Computed values

isolated system of one neutral manganese atom and one neutral hafnium atom, lowest-energy electronic solution found, vs. two non-interacting atoms | scalar-relativistic LDA (remark: not checked against measurements; lacks spin-orbit coupling, which matters here) | interaction energy at a separation of 1 Å 114.0 eV | interaction energy at a separation of 1.1 Å 64.88 eV | interaction energy at a separation of 1.2 Å 35.71 eV | interaction energy at a separation of 1.3 Å 18.24 eV | interaction energy at a separation of 1.4 Å 8.009 eV | interaction energy at a separation of 1.5 Å 2.286 eV
Si–Ge bond cleavage in Si(OH)3-GeH3 (a cluster model of SiGe) by HF2⁻ in aqueous solution, 1 M etchant, 3 more waters treated explicitly, associative channel | r2SCAN-D4/SMD//B3LYP-D4 (remark: this method missed its lab check; ωB97M-V's barriers for Ge and SiGe are far above those from measured etch rates) | ΔG‡ at 25 °C (maximum rise in G from the reactants or any prior minimum) 37.7 kJ/mol | log10 k (Eyring, per bond, k in s⁻¹, 25 °C, 1 M etchant) 6.2
the intermediate in the aqueous cleavage of the Ge-Ge bond of GeH(OH)2-GeH3 (a cluster model of germanium) by water, 3 further explicit waters, in pure water, direct path with no adduct; at this point: with the bond broken and a new group on the center | B3LYP-D4/C-PCM | length of the Ge–Ge bond to the leaving group 4.414 Å
asymmetric (1 0 1)/(4 3 -5) GB (θ = 44°) in Ru2Al3 with the Os2Al3 structure | r2SCAN | excess volume divided by interface area, δV 0.35 Å | nearest-neighbour Al–Al spacing (minimum) 2.57 Å | closest Al-Ru approach 2.36 Å | nearest-neighbour Ru–Ru spacing (minimum) 2.60 Å